Ca8PdAu5 (I-4), neutral Au vacancy (site 1 of 2), 28-atom cell by LDA -> density of electronic states g(E) within roughly 0.4 eV on either side of the Fermi level 0.555 states/eV per atom
Zr6CoSi2 (P31m), neutral O interstitial, 27-atom cell by HISS -> density of electronic states g(E) within roughly 0.4 eV on either side of the Fermi level 0.666 states/eV per atom